First-principles data

With r2SCAN+U+rVV10, we obtain for Rb3MnIn3Br8 [R-3m] a N_V (300 K) of 2.9e+20 cm⁻³, a ΔE to next VB (same spin) of 0.00 eV and a separation of the valence-band edges of the two spin channels of 0.01 eV.
With r²SCAN, we obtain for Pu2ScCaO8 [No. 59] a N_V (300 K) of 1.2e+21 cm⁻³, a ΔE to next VB (same spin) of 0.00 eV and a separation of the valence-band edges of the two spin channels of 0.92 eV.
With r2SCAN+rVV10, we obtain for RuCs2I2F4 [No. 12] a N_V (300 K) of 4.9e+19 cm⁻³, a ΔE to next VB (same spin) of 0.91 eV and a separation of the valence-band edges of the two spin channels of 0.45 eV.
With r2SCAN+U+rVV10, we obtain for VCuK2Cl6 [No. 5] a N_V (300 K) of 3.9e+20 cm⁻³, a ΔE to next VB (same spin) of 0.19 eV and a separation of the valence-band edges of the two spin channels of 0.18 eV.
Calculations on C30H24Mo4N6Ni2O14 [No. 2] with r2SCAN+rVV10 yield a N_V (300 K) of 2.1e+20 cm⁻³, a ΔE to next VB (same spin) of 0.13 eV and a separation of the valence-band edges of the two spin channels of 0.32 eV.
Calculations on Cr3TeO8 [No. 186] with r2SCAN+U yield a N_V (300 K) of 6.2e+20 cm⁻³, a ΔE to next VB (same spin) of 0.00 eV and a separation of the valence-band edges of the two spin channels of 1.47 eV.
With r2SCAN+U, we obtain for Ti2Mn2O7 [No. 12] a N_V (300 K) of 3.9e+19 cm⁻³, a ΔE to next VB (same spin) of 0.48 eV and a separation of the valence-band edges of the two spin channels of 1.55 eV.
With r²SCAN, we obtain for NpLi2F8 [No. 139] a N_V (300 K) of 8.5e+20 cm⁻³, a ΔE to next VB (same spin) of 1.18 eV and a separation of the valence-band edges of the two spin channels of 1.19 eV.